First-principles data

When Li₂PtO₃ (space group C2/m) is calculated with HSE06, the optical dielectric constant is 4.69, the refr. index is 2.17, the birefringence Δn is 0.389, the reflectivity below the band gap is 0.135 and the electronic polarizability is 7.32 Å³ per formula unit.

We ran r²SCAN on CaZnSnF₆ (space group P312) and found that its largest purely electronic Pockels coefficient r_el is 0.17 pm/V.

When Cs2LiVO4 (space group Cmc21) is calculated with r²SCAN, the d_NN(V–O) is 1.71 angstrom, the d_NN(Li–O) is 1.91 angstrom and the d_NN(Cs–O) is 3.08 angstrom.

When SnSiP₃ (space group Pnma) is calculated with r²SCAN, the mean Sn on-site force constant is 87 N/m, the mean Si on-site force constant is 208 N/m and the mean P on-site force constant is 161 N/m.